Simulation summary

Crystal	Space group	Case	Theory	Remark	Result
stannite Cu2CdGeSe4	No. 121	-	DFT (PBEsol)	-	calculated gap between filled and empty levels 0.018 eV
Sr2Ag4ZnAl3	No. 115	neutral strontium vacancy defect, vs. pure elements, 40 atoms/cell	DFT (PBEsol)	-	defect formation energy 3.21 eV
Au4GeO4	No. 86	-	DFT (r2SCAN)	-	density 10.83 g/cm³; mean distance from Ge to its 4 nearest neighbours 1.778 Å
MnCo2InN	No. 10	substitutional tin impurity at the indium site, site fraction 1/6	DFT (r2SCAN)	not the ground state	density of states within about 0.4 eV of the Fermi level 0.485 states/eV per atom; spin polarisation near the Fermi level -45.97 %; net spin moment of the cell 30.9 μB; largest spin moment on one atom 3.057 μB
NbTa2NiAl8	Fmmm	-	DFT (PBEsol)	-	energy of formation -0.22 eV per atom
VAgAl2	No. 123	neutral silver-on-vanadium antisite, vs. pure elements, 32 atoms/cell	DFT (r2SCAN)	-	defect formation energy 1.15 eV
diamond-cubic Ge	-	substitutional ruthenium dopant, site fraction 1/54	hybrid DFT (HSE06)	doubtful: it includes the strain energy of another functional's geometry	substitution energy 1.35 eV
CrIr	P-6m2	-	hybrid DFT (HSE06)	-	density of states within about 0.2 eV of the Fermi level 0.685 states/eV per atom; mean Fermi velocity 5.277 10⁵ m/s
Fr2CdTe2	No. 72	substitutional indium impurity at the cadmium site, site fraction 1/6	DFT (r2SCAN)	-	net spin moment of the cell 1 μB; largest spin moment on one atom 0.203 μB
LaCo2AsN	Cmcm	(100) surface, 7.5 Å film	hybrid DFT (HSE06)	-	density of states within about 0.2 eV of the Fermi level 0.205 states/eV per atom; spin polarisation near the Fermi level 62.66 %; largest spin moment on one atom 1.910 μB
In2Ga2TeS5	Cm	-	HSE06+D3(BJ)	-	median energy of the optical transitions 6.079 eV
(100)-oriented ScPd7Ga2 surface	No. 139	6.0 Å slab	DFT (r2SCAN)	-	work function 4.48 eV
(11-20)-oriented Cd2Zn3Se5 surface	No. 160	8.2 Å slab	hybrid DFT (HSE06)	-	surface energy 0.29 J/m²
Ni2AsSe2	No. 194	2D sheet, layer count 1	DFT (r2SCAN)	doubtful: it includes the strain energy of another functional's geometry	energy of formation -0.31 eV per atom
(100)-oriented MnCoSn4 surface	No. 97	12.9 Å slab	DFT (PBEsol)	-	mean distance to the nearest neighbour 2.632 Å; distance between the film's outermost nuclei 11.97 Å; shortest distance between two atoms 2.559 Å
KYIn2Cl6	No. 146	substitutional zirconium impurity at the yttrium site, site fraction 1/4	DFT (PBEsol)	-	lattice constant a 7.619 Å; lattice constant c 18.93 Å; mean distance from the doped site to its 6 nearest neighbours 2.532 Å; change in volume per atom -1.081 %
Sc4AsTe3	No. 139	-	DFT (r2SCAN)	-	lattice constant a 5.770 Å; lattice constant c 11.72 Å
Pb3Se2S	Cmcm	-	r2SCAN0	-	calculated band gap 1.03 eV
Mg14YSn	No. 38	substitutional silver impurity at the magnesium site (site 4 of 7), site fraction 1/42	hybrid DFT (HSE06)	-	substitution energy -0.35 eV
(100)-oriented HfCrN surface	No. 129	4.6 Å slab	PBEsol+SOC	doubtful	work function 3.95 eV
alpha-Ti3C2Si	-	substitutional niobium impurity at the titanium site (3-fold site), site fraction 1/24	hybrid DFT (HSE06)	-	density of states within about 0.4 eV of the Fermi level 0.253 states/eV per atom
ZrTi2AgN	No. 123	substitutional hafnium impurity at the zirconium site, 25% Hf doping	hybrid DFT (HSE06)	-	density of states within about 0.4 eV of the Fermi level 0.498 states/eV per atom
α-Zn3V2O8	-	substitutional iron impurity at the vanadium site, site fraction 1/4	DFT (PBEsol)	-	substitution energy 5.71 eV
ferroelectric LiNbO3	No. 161	neutral lithium-on-niobium antisite, vs. pure elements, 40 atoms/cell	SevenNet-0 (machine-learned potential)	-	defect formation energy 10.89 eV
La3Rh2In3	No. 157	substitutional mercury impurity at the indium site, site fraction 1/9	rev-vdW-DF2	-	density of states within about 0.4 eV of the Fermi level 0.715 states/eV per atom
ZrPd2O6	No. 162	substitutional iridium impurity at the palladium site, site fraction 1/6	DFT (PBEsol)	-	net spin moment of the cell 1 μB; largest spin moment on one atom 0.444 μB
Sc5Co2Ag	No. 69	substitutional cadmium impurity at the silver site, site fraction 1/4	DFT (r2SCAN)	-	lattice constant a 10.03 Å; lattice constant b 10.03 Å; lattice constant c 12.22 Å; mean distance from the doped site to its 10 nearest neighbours 3.047 Å; change in volume per atom 0.732 %
CdHg2ZnS4	P3m1	Ga substituting for Cd, 1 in 4	DFT (PBEsol)	-	substitution energy 0.40 eV
(11-20)-oriented SrPtSb surface	No. 187	11.3 Å slab	DFT (r2SCAN)	-	density of states within about 0.2 eV of the Fermi level 0.443 states/eV per atom
IrRh2Al3	No. 123	neutral iridium vacancy defect, vs. pure elements, 24 atoms/cell	MACE-MPA-0 (machine-learned potential)	-	defect formation energy 1.75 eV
LaNi2Ga	No. 166	-	DFT (PBEsol)	without LO-TO splitting	top optical phonon 250 cm⁻¹
(110)-oriented half-Heusler HfPtPb surface	No. 216	11.3 Å slab	vdW-DF-C09	-	work function 4.10 eV